Calculated properties

With r2SCAN+D3(BJ), we obtain for Ga4Te2SeS in P3m1 a calculated smallest valence-to-conduction band gap at the same k-point of 0.198 eV. With PBE0@PBE, we obtain for moschelite (mercurous iodide) (under an applied pressure of 2 GPa) a calculated smallest valence-to-conduction band gap at the same k-point of 2.977 eV.